Computed values

## β-Si3N4(0001) with 6.0 × 10¹⁴ OH/cm² and 6.0 × 10¹⁴ NH/cm², etch step (*N)2SiF2 + HF(g) → (*N)SiF3 + *NH (HF breaking the Si-N back bond; once the site has reacted with 1 HF; the site also has a dative bond to *NH2), 1.50 nm² cell
HSE06-D3(BJ)//r2SCAN+rVV10 results
remark: r2SCAN+rVV10 missed its lab check on barriers; the saddle covers only part of the step; the surface is metastable, as it has a lower form
activation barrier (from the adsorbed state): 0.85 eV
transition-state energy (relative to the separated reactants): 0.20 eV
reverse barrier: 1.04 eV